formula, symmetry, case, theory, remark, result
In₃Sr, P6₃/mmc, r²SCAN geometry, DFT-r2SCAN, -, ⟨vF⟩ 7.48 ×10⁵ m/s
gaseous WOBr2, -, name: dibromooxotungsten, binary-encounter-Bethe (BEB) theory on Hartree-Fock orbitals with an ωB97M-V threshold, not checked against measurements; Hartree-Fock's electronic state may differ from DFT's; a ground state's spin is unsure, "kiz (Maxwellian, Te = 2 eV) 3e-16 m³/s; kiz (Maxwellian, Te = 3 eV) 2.6e-15 m³/s; kiz (Maxwellian, Te = 5 eV) 1.8e-14 m³/s; kiz (Maxwellian, Te = 10 eV) 9.2e-14 m³/s"
pristine Cu(111), -, "O atom (in C5MoO5; bonded to C; one of 5 alike) of the adsorbed product of the step Mo(CO)6 → Mo(CO)5* + CO*, areal coverage of 1.14 per square nanometer", RPBE ΔSCF on r2SCAN+rVV10 geometries, not checked against measurements; the product may have lower forms, "O 1s binding energy plus the adsorbate-free surface's work function, minus the 1s binding energy of O bonded to C in gaseous hexacarbonylmolybdenum -2.65 eV"
"InGaZnO₄ (amorphous, quench rate = 270 K/ps)", -, "Zn atom (bonded to 4 O at 1.91 to 1.99 Å), quenched structure 2, no defects", DFT-r2SCAN, such values missed their lab check; a learned potential made the glass, C_Q(⁶⁷Zn) 24.7 MHz; η (EFG) 0.55
c-[CH₂CH₂CH₂CH₂CH₂CH₂] adsorbed on RuAl(100) with Al termination, -, -, r2SCAN+rVV10//rev-vdW-DF2, the same calculation in rev-vdW-DF2 missed its lab check on binding energies, harmonic free energy of adsorption at 10 Pa and 200 °C 0.65 eV; harmonic free energy of adsorption at 10 Pa and 300 °C 0.86 eV; harmonic free energy of adsorption at 10 Pa and 400 °C 1.07 eV
Pt(NH₃)(OH)(H₂O)₂⁺ (aq), -, "four-coordinate square planar, total spin 0", B3LYP-D4/C-PCM with no outer waters, -, bond length d(Pt–N_ammonia) 2.023 Å; Pt–OH bond length 1.980 Å; length of the shortest Pt–OH₂ bond 2.095 Å; maximum Pt–O distance to coordinated water 2.110 Å
L12 PdCu3, Pm-3m, "(111) top surface, current in that plane and perpendicular to [10-1], single crystal with fully diffuse surfaces", r2SCAN + a Boltzmann size-effect model, not checked against measurements; its bulk resistivity comes from a calculation that missed its lab check, square-wire resistivity at 295 K and 5 nm linewidth 19.9 μΩ cm; square-wire resistivity at 295 K and 10 nm linewidth 11.4 μΩ cm; square-wire resistivity at 295 K and 20 nm linewidth 7.02 μΩ cm
CSi, P6₃mc, "S_C at the (0001) double Shockley stacking fault (2SSF) of type (6,2), 4H, Zhdanov symbol read toward the Si-face, q = 0, referenced to its hexagonal site in bulk", r2SCAN (VASP), not checked against measurements; the charge may not stay on the guest; a lower structure may be missing, site energy at 0.9 Å from the fault center toward the cation face (cubic stacking) -0.918 eV; site energy at 1.6 Å from the fault center toward the anion face (cubic stacking) -0.917 eV; site energy at 3.5 Å from the fault center toward the cation face (cubic stacking) -0.780 eV; site energy at 4.1 Å from the fault center toward the anion face (cubic stacking) -0.806 eV; site energy at 14.2 Å from the fault center toward the anion face (cubic stacking) 0.034 eV
polar orthorhombic (Pca21) ZrO₂, -, "(101) film, 0% epitaxial strain", r2SCAN+rVV10, -, average QTAIM atomic charge of Zr 2.69 e; average QTAIM atomic charge of O -1.35 e
O2 adsorbed on Co/Si-terminated CoSi(100), -, -, rev-vdW-DF2, "this method missed its lab check; some starts fell apart, so it may be short-lived", "adsorption energy E_ads (negative = bound) -2.32 eV; formation energy (reference species: H₂O(g), H₂(g)) 2.53 eV"
gaseous SiMe3(iPr), -, -, PBE0-D3(BJ), -, "shortest Si-C bond length (center to ligand) 1.877 Å; r_max(Si–C), central atom to ligand 1.893 Å; IAO atomic charge at the Si centre 1.17 e; q_Bader(Si), central atom 2.83 e"
the reaction AlCl* → Al* + Cl* on Al/Sc-terminated Al3Sc(111), -, -, rev-vdW-DF2, this method puts whole depositions too far uphill, ΔEr (each adsorbed species calculated separately) -0.08 eV
5-coordinate surface site on α-AlF₃(011̄2), -, "ligand transfer F* + SiHCl(CH3)2 → Cl* + SiHF(CH3)2, which hands Cl to a top Al atom (originally bonded to 5 F), 1.92 nm² surface cell", ωB97M-V//r2SCAN+rVV10, not checked against measurements; the ligand ends on another atom, energy of reaction between the separated reactants and the separated products -0.07 eV; desorption energy (E_des) of the gas-phase product 0.91 eV
CMo₂, Pbcn, "vacancy-mediated migration of cobalt, replacing molybdenum, paired with a molybdenum vacancy, with a < c < b", RPBE on r2SCAN geometries, the same calculation in r2SCAN missed its lab check; a lower path may be missing, activation energy of diffusion at a fixed vacancy concentration 2.26 eV
the gas-phase dissociation SiCpCl → SiCp + Cl, -, -, B2GP-PLYP-D3(BJ)//ωB97X-D3(BJ), not checked against measurements, ΔE_diss(0 K) 4.50 eV
reaction Al(C₂H₅)₃* + RhCl₃* → Al(C₂H₅)₃Cl* + RhCl₂* on the Al/Rh-terminated RhAl(110) surface, -, -, r2SCAN+rVV10//rev-vdW-DF2, this method puts whole depositions too far uphill, ΔEr (each adsorbed species calculated separately) -0.19 eV